Simulation summary

Within r2SCAN+rVV10, V(110) on top of CaF2(111) (fluorite type) is found to have an equilibrium interface separation d_eq of 2.21 Å.

the PtAl2/O-terminated diamond(001) contact was studied in r2SCAN, where its interfacial energy σ equals -2.68 J m-2.

Within r2SCAN with HSE06 band edges, Ni3Ge on 4H-SiC(0001) (remark: this method failed its lab check) is found to have an E_c − E_F at the interface of 1.26 eV and an E_F − E_v at the interface of 1.87 eV.

a-Al2O3 covered by crystalline TiC was studied in r2SCAN (remark: a learned potential made the glass; this method failed its lab check), where its eWF equals 5.102 eV.

Within r2SCAN+rVV10 with HSE06 band edges, P-3m1 Pd3P2S8(0001) on P63mc BeO(10-10) is found to have a valence-band edge of the film above that of the substrate of 1.42 eV and a conduction-band edge of the film above that of the substrate of -5.66 eV.

Within r2SCAN+rVV10, Nb(110) on top of Ta2C(01−11) (anti-CdI2 type) is found to have a separation work of 4.21 J m-2, a W_adh (upper limit 2 × metal surface energy) of 4.21 J m-2, an equilibrium contact angle of 46 degrees and an equilibrium interface separation d_eq of 2.16 Å.

Within r2SCAN+rVV10, Fm-3m Ir2P(100) covered by I4/mmm TiGa3(001) is found to have an ideal work of separation (W_sep) of 6.19 J m-2, a closest atomic contact across the interface of 2.61 Å and a contact potential of -0.97 eV.

Pm-3m VIr3(100) on I4/mmm Ba4Sb2O(001) was studied in r2SCAN+rVV10 with HSE06 band edges (remark: this method failed a lab check: a barrier's change between two metals on one substrate), where its E_c − E_F at the interface equals -0.16 eV and its E_F − E_v at the interface equals 1.11 eV.

the W/InGaP2(110) contact was studied in r2SCAN with HSE06 band edges (remark: this method failed a lab check: a barrier's change between two contacts on one III–V crystal; this method failed a lab check: a barrier's change between two nitrides or other such compounds on Si or Ge), where its E_c − E_F at the interface equals 0.68 eV and its E_F − E_v at the interface equals 1.05 eV.

the I4/mmm NbPd3(112)/Cmc21 Gd3GaO6(110) interface was studied in r2SCAN+rVV10 with HSE06 band edges (remark: this method failed a lab check: a barrier's change between two metals on one substrate; 4f levels left out), where its E_c − E_F at the interface equals 2.00 eV and its E_F − E_v at the interface equals 3.33 eV.

amorphous Si0.7Nd0.3O1.85 on 4H-SiC was studied in r2SCAN (remark: a learned potential made the glass), where its mass density of the insulator equals 3.739 g/cm^3 and its ε_inf (insulator) equals 2.708.

Within r2SCAN+rVV10 with HSE06 band edges, the Fddd TiSi2(111)/P21/c ZrO2(11-1) interface (remark: this method failed a lab check: a barrier's change between two metals on one substrate) is found to have an E_c − E_F at the interface of 0.99 eV and an E_F − E_v at the interface of 4.21 eV.

a-HfO2 covered by crystalline ReRu, with 4.5 interfacial O atoms per nm² was studied in r2SCAN (remark: a learned potential made the glass), where its work function of the separated electrode equals 5.666 eV and its work of adhesion W_ad for rigid separation equals 2.062 J m-2.

Al(001) on top of LiF(001) (rock salt type) was studied in r2SCAN+rVV10, where its equilibrium interface separation d_eq equals 2.46 Å.

amorphous Sc0.6Hf0.4O1.7 on GaN was studied in r2SCAN with hybrid band edges (remark: a learned potential made the glass), where its valence-band edge of the semiconductor above that of the insulator equals 1.157 eV.

Within r2SCAN+rVV10, R3m InSe(0001) covered by Pmmn Cu3Al(100) (remark: this method failed a lab check: work of separation) is found to have an ideal work of separation (W_sep) of 0.52 J m-2.

Within r2SCAN+rVV10, Si(111) covered by a-SiO2, slab 2 of 3 (remark: an idealized interface; not checked against measurements) is found to have a reciprocal of the relaxed-ion interface capacitance per unit area of 5.1 m²/F and a relaxed-ion EOT penalty of 1.8 Å.

I-42d AgAlS2(103) on an I-42d CuInS2(103) substrate was studied in r2SCAN+rVV10 with dielectric-dependent hybrid r2SCAN band edges (remark: not checked against measurements), where its valence-band edge of the film above that of the substrate equals -1.32 eV and its conduction-band edge of the film above that of the substrate equals 1.33 eV.

the Ge-on-Al or Ge-on-Ga substitutional defect at the interface of Al0.25Ga0.75N on (0001) GaN (areal density 2.85 × 10¹⁴ cm⁻²) was studied in HSE06, where its energy for Ga-site substitution in the GaN interior with respect to the main interfacial site equals -0.04 eV, its energy relative to the main interface site (Ga site, third atomic layer of GaN) equals 0.00 eV, its energy difference ΔE for Ga-site substitution in the first GaN atomic layer, measured from the main interface site equals 0.02 eV and its energy for Al-site substitution in the Al0.25Ga0.75N interior with respect to the main interfacial site equals 0.03 eV.

Within r2SCAN with HSE06 band edges, NbGe2 on diamond(001) (remark: this method failed its lab check) is found to have an E_c − E_F at the interface of 4.17 eV and an E_F − E_v at the interface of 1.12 eV.

the AuGa2/InP(110) contact was studied in r2SCAN, where its interfacial energy σ equals 0.64 J m-2.

Pnma SrCaSi(001) covered by P6/mmm YGa2(11-20) was studied in r2SCAN+rVV10 (remark: this method failed a lab check: work of separation), where its ideal work of separation (W_sep) equals 1.54 J m-2.

P63mc BeO(10-10) on a Fm-3m LaN(100) substrate was studied in r2SCAN+rVV10 with HSE06 band edges, where its valence-band edge of the film above that of the substrate equals -3.78 eV and its conduction-band edge of the film above that of the substrate equals 5.18 eV.

a-Al2O3 covered by Ag3Sb was studied in r2SCAN (remark: a learned potential made the glass), where its work function of the separated electrode equals 4.292 eV and its work of adhesion W_ad for rigid separation equals 0.426 J m-2.

Within r2SCAN+rVV10 with HSE06 band edges, P42/nmc HfO2(100) on a P21/c Ba3As14(010) substrate is found to have a valence-band edge of the film above that of the substrate of -4.00 eV and a conduction-band edge of the film above that of the substrate of 0.55 eV.

P-6m2 WC(11-20) covered by I-42d SiO2(100) was studied in r2SCAN+rVV10 (remark: this method missed its lab check), where its total (electronic + ionic) dielectric constant of the film's bulk phase along the interface normal equals 3.75 and its bulk ε_∞ of the film material along the surface normal equals 2.20.

TaGe2 on Ga2AsP(110) was studied in r2SCAN with HSE06 band edges (remark: this method failed a lab check: a barrier's change between two contacts on one III–V crystal; this method failed a lab check: a barrier's change between two nitrides or other such compounds on Si or Ge), where its E_c − E_F at the interface equals 0.79 eV and its E_F − E_v at the interface equals 1.01 eV.

F-43m ScNiSb(100) covered by I4/mmm K2MgH4(001) was studied in r2SCAN+rVV10, where its ideal work of separation (W_sep) equals 0.84 J m-2, its closest atomic contact across the interface equals 1.60 Å and its interfacial dipole energy equals -2.98 eV.

Within r2SCAN, Hf3Si2 on Si(001), with segregated Al is found to have an interfacial energy σ of 1.09 J m-2.

Within r2SCAN+rVV10 with HSE06 band edges, single-layer WSSe (Se side down) supported on Ti3C2Cl2 (remark: this method failed a lab check: a barrier's change between two contacts, against spectra) is found to have an E_c − E_F at the interface of 1.326 eV and an E_F − E_v at the interface of 0.604 eV.

Within HSE06+SOC, the CdTe0.125Se0.875–CdSe heterointerface, pseudomorphic on GaSb(001) is found to have a conduction-band edge of the second layer above that of the first layer of -0.039 eV, a valence-band edge of the first layer above that of the second layer of 0.198 eV, a calculated energy gap of the first layer of 1.229 eV and a calculated energy gap of the second layer of 1.388 eV.

P-6m2 MoP(0001) covered by I4/mmm Mn3Ga(001) was studied in r2SCAN+rVV10, where its ideal work of separation (W_sep) equals 4.79 J m-2, its closest atomic contact across the interface equals 2.53 Å and its contact potential equals -0.02 eV.